Calculated properties

Crystal & Space group & Functional & Volume [Å³/atom] \\
\hline
SnCuAg2 & P3m1 & PET-OMat-S (machine-learned potential) & 19 \\
Nb2HfSi3Ge3 & C2 & DFT (PBEsol) & 16 \\